Computed values

Within HLE16, Hg3Se5TeZn3 (P3m1) is found to have an electron band mass of 0.09 m_e.

C10H12As2O4 (P-1) was studied in r²SCAN+D3(BJ), where its electron band mass equals 1.72 m_e.

Within GFN1-xTB (tight binding), Mo3S2Se4 (Cm) (remark: doubtful) is found to have an electron band mass of 0.85 m_e.

Within GLLB-SC, Rb4Te3Se (Pm) (+3% biaxial strain in the (001) plane) is found to have an electron band mass of 1.03 m_e.

Within DFT (PBEsol), GaNbO6Sr2 (I4/m) (remark: doubtful) is found to have an electron band mass of 1.44 m_e.

Ag2BeGeSTe3 (P1) was studied in rSCAN, where its electron band mass equals 0.30 m_e.

AcBiK2S4 (P2/m) (on the lattice of K2AcBiSe4) was studied in HSE06 hybrid DFT, where its electron band mass equals 0.37 m_e.

ordered Mg0.25Zn0.75Se (P-43m) was studied in DFT-LDA, where its electron band mass equals 0.11 m_e.

Within DFT (PBEsol), Rb5CuAs2 (R-3m) is found to have an electron band mass of 0.19 m_e.

NbS2H (R3m) was studied in HSE06+D3(BJ), where its electron band mass equals 0.61 m_e.

Within r2SCAN meta-GGA, Ga5In2P7 (R3m) (+1.5% uniaxial strain along [0001]) is found to have an electron band mass of 0.12 m_e.

Within r2SCAN meta-GGA, Pt3Rb2S4 (Fmmm) (-2% biaxial strain in the (001) plane) is found to have an electron band mass of 0.84 m_e.

Br2HK (I4/mcm) was studied in HSE06 hybrid DFT, where its electron band mass equals 0.35 m_e.

CaCoH6Na (F-43m) (on the lattice of NaSrCoH6) was studied in vdW-DF-C09, where its electron band mass equals 0.69 m_e.

Within rVV10, C2H12F6N2Si (C2/c) (at 3 GPa) is found to have an electron band mass of 0.92 m_e.

Within mBJ, Na2NbO4Tl (I-42m) (-1% biaxial strain in the (110) plane) is found to have an electron band mass of 0.85 m_e.

C18H4Cl4As4S4 (P-1) (-3% uniaxial strain along [001]) was studied in HSE06+D3(BJ), where its electron band mass equals 2.07 m_e.

Within DFT (PBEsol), Ge8Cd2SeS5Te4 (Cm) is found to have an electron band mass of 0.18 m_e.

NaCu2VS4 (P-42m) was studied in r2SCAN meta-GGA, where its electron band mass equals 2.92 m_e.

C12H16CdN2S8 (C2/m) (+1.6% biaxial strain in the (010) plane, other dimensions held) was studied in DFT-LDA, where its electron band mass equals 1.83 m_e.

ordered In0.6Al0.4Sb0.4As0.6 (Imm2) was studied in EV93, where its electron band mass equals 0.05 m_e.

LiNa2SbSe4 (I-4) was studied in TASK, where its electron band mass equals 0.99 m_e.

GeO3Sn (Cmcm) was studied in r2SCAN meta-GGA, where its electron band mass equals 0.40 m_e.

Lu2O3 (R-3c) was studied in rSCAN, where its electron band mass equals 0.41 m_e.